Calculated properties

[HSE06 on r2SCAN geometries] amorphous InGaZnO4, Ga atom (bonded to 4 O; 3.97 Å from the defect) at an O vacancy (charge 0; the missing O was bonded to 2 In and 1 Ga; nearest metals In at 1.9 Å, In at 1.9 Å, Ga at 3.0 Å, In at 3.1 Å and Ga at 3.5 Å) (remark: such values missed their lab check; a learned potential made the glass; the sign means little, as η is near 1): ⁷¹Ga quadrupole coupling constant (C_Q) = -15.3 MHz